First-principles data

At the r2SCAN+rVV10 level, the reaction O-H* + HfCl4 → O-HfCl3* + HCl (first ligand exchange) on Si(100)-(2×1) with OH-Si-Si-H dimers, all oriented the same way along the row (1.18 nm² simulation cell) shows a zero-point correction to the activation barrier (from the adsorbed state) of -0.13 eV, a zero-point correction to the transition-state energy (relative to the separated reactants) of -0.09 eV, a zero-point correction to the adsorption energy before reaction of 0.04 eV and a zero-point correction to the reaction energy (from the separated reactants to the separated products) of -0.11 eV.
At the r2SCAN+rVV10 level, a C atom (in C8H24N4Ta; bonded to 3 H and N; one of 8 alike) of the adsorbed product of the step N-H* + Ta(NMe2)5 → N-Ta(NMe2)4* + HNMe2 on β-Si3N4(0001) with 6.0 NH2 and 6.0 NH per nm² (coverage 0.67 per nm²) (remark: the product may have lower forms) shows a shortest bond length C-H of 1.09 Å, a longest bond length C-H of 1.10 Å, a bond length C-N of 1.45 Å and a height above the adsorbate-free surface's top heavy atom of 3.1 Å.
At the r²SCAN level, an interstitial In atom in amorphous SiOC with 9% C and no H (charge state q = +1, electron chemical potential at midgap, average over the cells' most stable sites) (remark: not checked against measurements; the glass is a bond-switching model) shows a solution energy (against bulk In) of 0.45 eV and a solution energy (against a free In atom) of -1.95 eV.
According to HSE, non-defect Hf-O bond near the interface of a-In₂O₃ covered by a-HfO₂ (1.5 Å into the amorphous HfO2 from interface 2, total charge 0, reaction: among the atoms of Hf-O + H2, a step that breaks In-O, In-O, In-O, In-O, In-O, O-Hf and H-H and forms In-O, In-O, In-O, In-O, In-O, In-O, In-O, O-H and O-H) (remark: one path at one site in one model; an end point may not be fully relaxed; may include a change elsewhere in the stack; not checked against measurements) has an energy of the initial state relative to the neutral site alone and H2 in the gas of 0.74 eV.
At the PBEsol ΔSCF on r2SCAN geometries level, a cadmium dopant on a gallium site in beta-Ga₂O₃ (charge -1, on the Ga site with 6 O at 1.94 to 2.07 Å, atom: Ga with 6 O at 1.90 to 2.08 Å, 3.1 Å from the defect) (remark: such values missed their lab check, which had only other elements) shows a core-level Ga 2p binding-energy shift (relative to the same site in the perfect crystal) of -0.49 eV and a core-level Ga 2p binding-energy shift (relative to the mean over Ga's sites in the perfect crystal) of -0.56 eV.
According to rev-vdW-DF2//r2SCAN+rVV10, the reaction MoCl5 → MoCl5* (between the inhibitors) at a full inhibitor layer of 1-hexyne (bound by BuCCH → C6H9* + ½ H2; 5.6 per nm²) on pristine (100) surface of TiN (1.78 nm² periodic slab model) (remark: not checked against measurements; the inhibitors move aside, over an unknown barrier; the top may be a constrained point on the way into the layer) has a transition-state energy (relative to the separated reactants) of 0.23 eV.
According to rev-vdW-DF2, C₂H₆* decomposition to 2 CH₃* over Si-terminated IrSi(011) in the b < a < c axis convention (remark: this method missed its lab check) has an activation barrier from the adsorbed reactant of 2.16 eV and an energy of the transition state relative to the gas-phase reactant of 1.91 eV.
According to r²SCAN, the (20-21)[1-210] symmetric tilt grain boundary in AlB2-type TiB2 (remark: not checked against measurements) has a work of separation to the crystal's plain, relaxed faces of 5.60 J/m² and a work of cleaving the perfect crystal on the boundary's planes of 8.02 J/m².